Computed values

## monoclinic NaGdNiWO6 (space group P21)
HSE results
calculated direct band gap: 4.51 eV
theoretical density: 7.51 g/cc
signed distance to the hull of all other phases (positive above): 10 meV/atom

## monoclinic Al8OsW11O48 (space group P2), no spin
r²SCAN results
theoretical density: 5.09 g/cc
E_coh: 6.34 eV atom⁻¹

## rhombohedral CdAlSbTe (space group R3m), H interstitial defect
the study of a defect (r2SCAN, against HSE06's band edges) results
E_f(defect) at E_F = (E_V + E_C)/2 for the most favorable chemical potentials: 1.76 eV

## orthorhombic Ba2LuH3O2 (space group Cccm)
an estimate of Ce³⁺'s light (r2SCAN+U ΔSCF and a learned potential's force constants) results
estimated Stokes shift of the Ce³⁺ emission: 0.33 eV
estimated bandwidth of each component of the Ce³⁺ emission doublet at room temperature: 286 meV